Compound & Symmetry & System & Theory & Volume per atom [Å^3/atom] \\
\hline
SrGaS₃ & P2₁/c & - & DFT-r2SCAN & 23.6 \\
Al₃NbO₆ & R3̄ & - & DFT-r2SCAN & 9.3 \\
GaHfN & Pma2 & nonmagnetic calculation & DFT-r2SCAN & 14.5 \\
LaCoInO₅ & Pbam & - & r2SCAN+U & 13.0 \\
YBiSnO6 & P42nm & - & r2SCAN+rVV10 & 13.5 \\
GaSbSe & P3m1 & - & r2SCAN+D4 & 27.4 \\
Fe₆Zn & R3̄ & - & DFT-r2SCAN & 11.9 \\
CuMnN & P4/mmm & - & DFT-r2SCAN & 10.5 \\
Bi2Sb & P-3m1 & - & r2SCAN+rVV10 & 34.0 \\
Sr₃SnO₄ & I4̄3m & - & DFT-r2SCAN & 17.2 \\
CrVTe₄ & Pnma & - & r2SCAN+rVV10 & 26.1 \\
ZrGe₇ & Cmcm & - & DFT-r2SCAN & 21.2 \\